formula & space group & method & result \\
\hline
LaZnAl intermetallic & C2/m & r2SCAN & stiffness coefficient c46 -2.7 GPa \\
BaNiGe & P213 & r2SCAN & stiffness coefficient c11 97.3 GPa; stiffness coefficient c12 45.9 GPa; stiffness coefficient c44 29.8 GPa \\
Y4Si2C & C2/m & r2SCAN & stiffness coefficient c11 79.7 GPa; stiffness coefficient c12 66.4 GPa; stiffness coefficient c13 66.8 GPa; stiffness coefficient c22 137 GPa; stiffness coefficient c23 54.3 GPa; stiffness coefficient c33 162 GPa \\
LaScS3 & Pnma & r2SCAN & stiffness coefficient c44 52.1 GPa; stiffness coefficient c55 39.3 GPa; stiffness coefficient c66 58.3 GPa \\
Ag5Sn & C2 & r2SCAN & stiffness coefficient c44 24.1 GPa; stiffness coefficient c55 25.3 GPa; stiffness coefficient c66 14.1 GPa; stiffness coefficient c15 0.9 GPa; stiffness coefficient c25 -0.8 GPa; stiffness coefficient c35 0.1 GPa \\
Sr3Ag3In8 intermetallic & Immm & r2SCAN & stiffness coefficient c11 101 GPa; stiffness coefficient c12 35.8 GPa; stiffness coefficient c13 23.3 GPa; stiffness coefficient c22 71.0 GPa; stiffness coefficient c23 34.0 GPa; stiffness coefficient c33 83.6 GPa \\
AlC3NH8Cl2 & P-1 & r2SCAN+rVV10 & stiffness coefficient c44 6.0 GPa; stiffness coefficient c55 3.7 GPa; stiffness coefficient c66 7.0 GPa; stiffness coefficient c14 -0.7 GPa; stiffness coefficient c15 0.7 GPa; stiffness coefficient c16 1.6 GPa \\
magnesium nickel germanide MgNi2Ge & P63/mmc & r2SCAN & stiffness coefficient c11 242 GPa; stiffness coefficient c12 105 GPa; stiffness coefficient c13 47.0 GPa; stiffness coefficient c33 134 GPa; stiffness coefficient c44 59.9 GPa \\
gallium chromium nitride GaCr3N2 & Cmcm & r2SCAN & stiffness coefficient c11 355 GPa; stiffness coefficient c12 90.0 GPa; stiffness coefficient c13 102 GPa; stiffness coefficient c22 305 GPa; stiffness coefficient c23 90.9 GPa; stiffness coefficient c33 355 GPa \\
vanadium zinc gallium carbide V4ZnGaC2 & P-6m2 & r2SCAN & stiffness coefficient c11 354 GPa; stiffness coefficient c12 80.4 GPa; stiffness coefficient c13 110 GPa; stiffness coefficient c33 306 GPa; stiffness coefficient c44 122 GPa \\
Ba7H12Cl2 & P-6 & r2SCAN & stiffness coefficient c11 57.5 GPa; stiffness coefficient c12 19.1 GPa; stiffness coefficient c13 19.6 GPa; stiffness coefficient c33 64.9 GPa; stiffness coefficient c44 21.1 GPa \\
YSc4Ru5 intermetallic & P4/mmm & r2SCAN & stiffness coefficient c11 251 GPa; stiffness coefficient c12 88.9 GPa; stiffness coefficient c13 90.0 GPa; stiffness coefficient c33 254 GPa; stiffness coefficient c44 41.1 GPa; stiffness coefficient c66 40.2 GPa \\
NiRuPt2 intermetallic & Pmmm & r2SCAN & stiffness coefficient c44 118 GPa; stiffness coefficient c55 70.8 GPa; stiffness coefficient c66 152 GPa \\
Y3Zr3Rh9Si2 & P-62m & r2SCAN & stiffness coefficient c11 254 GPa; stiffness coefficient c12 105 GPa; stiffness coefficient c13 125 GPa; stiffness coefficient c33 269 GPa; stiffness coefficient c44 68.0 GPa \\
Bi2S6O21 & P-1 & r2SCAN+rVV10 & stiffness coefficient c45 -5.7 GPa; stiffness coefficient c46 -5.8 GPa; stiffness coefficient c56 2.8 GPa \\
MnNi4Al & C2/m & r2SCAN & stiffness coefficient c44 134 GPa; stiffness coefficient c55 75.0 GPa; stiffness coefficient c66 127 GPa; stiffness coefficient c15 30.6 GPa; stiffness coefficient c25 3.6 GPa; stiffness coefficient c35 -28.3 GPa \\